Simulation summary

crystal & symmetry & case & functional & result \\
\hline
Cd2HgCl6 & C2/m & - & PBE+D3(BJ) & average interlayer spacing 5.820 Å \\
ZrGa2-type TiAl2 & - & (010) slab, t_film = 12.2 Å & revPBE & DOS near E_F (about ±0.2 eV) 0.471 states/eV per atom \\
AgPS3 & C2/m & - & PBE+D3(BJ) & ΔH_f -0.26 eV atom⁻¹ \\
Mo4S3Te5 & Pm & As replacing S (site 1 of 3), 1 in every 6 substituted & rev-vdW-DF2 & energy of substitution 1.78 eV \\